Formula	Space group	Case	Theory	Remark	Workfunction [eV]
TaNb2C3	Immm	(010) surface, 6.7 Å film	r²SCAN	-	3.49
YAuZn₄	P6/mmm, hexagonal	(11-20) face, 4.4 Å film	GGA-PBEsol	-	3.52
ZrCu2Cd	Fm-3m	(110) surface, 6.8 Å film	PW91	-	4.09
WSeS	-	substitutional arsenic on the selenium site (As_{Se}) in a sheet, 25% As	GGA-PBEsol	doubtful	5.41
Cu	-	(0001) film, about 13 Å thick, with Ir for the outermost Cu	LDA	-	6.07
CuGaO₂	-	2D slab	LDA	doubtful	4.77
RuNiGe₂	P2₁, monoclinic	(001) face, 14.2 Å film	GGA-PBEsol	-	4.55
B2 ScAg	-	(110) face, 7.3 Å film	LDA	-	3.78
IrRh5	-	(100) film, about 13 Å thick ({111} on the underlying cubic axes), with Pt for the outermost Rh	GGA-PBE	-	5.53
WRh₃	P6₃/mmc, hexagonal	(0001) face, 6.5 Å film	BLYP	-	4.90
ScMo₂Ga₄	I4/mmm, tetragonal	(101) face, 4.1 Å film	GGA-PBE	-	4.60
VTaO4	Cmmm	(010) surface, 13.3 Å film	GGA-PBEsol	-	4.71